First-principles data

At the RPBE//r²SCAN+rVV10 level, the reaction Ga* + F* + Al(CH3)3(g) → Ga(CH3)* + AlF(CH3)2(g) at a top Ga atom (originally bonded to 3 F and 2 O) on fluorinated β-Ga2O3(010), with 11.6 F per nm² (1.37 nm² cell) (remark: not checked against measurements; the surface is metastable, as it has a lower form) shows a reaction energy of the ligand's uptake of -1.49 eV.

At the r²SCAN on r²SCAN+rVV10 geometries level, a surface O atom (bonded to 3 Mo, and to Sn of the adsorbate; 0.1 Å above the adsorbate-free surface's top heavy atom; one of 2 alike) beside intact adsorbed Sn(NMe2)4 on O(2×1)/Mo(110) with threefold-hollow adsorption at θ_O = 0.5 (coverage 0.89 × 10¹⁴ cm⁻²) shows a Bader charge of O (ground state) of -1.19 e and a Bader charge of O (with the core hole, counting its charge) of -0.80 e.